First-principles data

Within r2SCAN, an O atom (neighbours Ga at 1.84 Å (which has 4 O), Ga at 1.84 Å (4 O), In at 2.16 Å (6 O); 3.86 Å from the defect) at an O vacancy (charge 0; the missing O was bonded to 1 In and 2 Ga; nearest metals Ga at 1.4 Å, In at 1.9 Å, Ga at 2.2 Å, In at 3.6 Å and Ga at 3.7 Å) in amorphous In-Ga oxide (In:Ga = 1:1) (remark: such values missed their lab check; a learned potential made the glass; the sign means little, as η is near 1) is found to have a quadrupole coupling C_Q of ¹⁷O of 4.49 MHz and a field-gradient asymmetry η of 0.89.
Within HSE06 on r2SCAN geometries, an O atom (bonded to 4 Zn; 3.12 Å from the defect) at interstitial H (charge -1; as a hydroxyl; nearest metals Zn at 2.5 Å, Zn at 2.7 Å, Zn at 2.8 Å, Zn at 2.8 Å and Ga at 3.0 Å) in amorphous In-Ga-Zn oxide (In:Ga:Zn = 1:1:4) (remark: such values missed their lab check; a learned potential made the glass; metals trap two of the electrons, and in HSE06 such forms are almost never as stable as charge +1) is found to have a quadrupole coupling C_Q of ¹⁷O of -2.25 MHz.